DFT results

According to LDA, a freestanding sheet of tetragonal Cu1 O2 Sn1 (P4mm) (thickness of 3 layers) has a cleaving energy of 0.5 J m⁻².
At the rVV10 level, a freestanding sheet of beta-MgCl2 (thickness of 2 layers) shows a cleaving energy of 0.2 J m⁻².
According to PBE+D3(BJ), a freestanding sheet of monoclinic Cu1 I8 Ni3 (C2/m) (thickness of 2 layers) has a cleaving energy of 0.3 J m⁻².
At the PBE+D3(BJ) level, a freestanding sheet of orthorhombic Mo1 Nb1 Se4 (Pmmn) (thickness of 2 layers) shows a cleaving energy of 0.6 J m⁻².
According to rev-vdW-DF2, a sheet of InCr3O4Cl4 (Fmm2) (1 layer) has a cleaving energy of 0.2 J m⁻².
According to LDA, a sheet of In2O2ClBr (Pmm2) (2 layers) has a cleaving energy of 0.2 J m⁻².
At the PBE+D3(BJ) level, a freestanding sheet of monoclinic Ge1 Se6 Sn2 (C2/m) (thickness 1 layer) shows a cleaving energy of 0.4 J m⁻².
According to LDA, a sheet of Ti2N2ClBr (R3m) (2 layers) has a cleaving energy of 0.2 J m⁻².
At the PBE+D3(BJ) level, a sheet of Ni2PClBr2 (Pmm2) (1 layer) (remark: doubtful) shows a cleaving energy of 0.3 J m⁻².
At the PBE+D3(BJ) level, a freestanding sheet of orthorhombic Mo1 Se4 W1 (Pmma) (thickness of 3 layers) shows a cleaving energy of 0.6 J m⁻².
According to rev-vdW-DF2, a freestanding sheet of rhombohedral C (R-3m) (thickness of 2 layers) has a cleaving energy of 0.4 J m⁻².
According to PET-OMat-S+D3(BJ) (machine-learned potential), a freestanding sheet of monoclinic Al1 Cl3 (C2/m) (thickness 1 layer) has a cleaving energy of 0.2 J m⁻².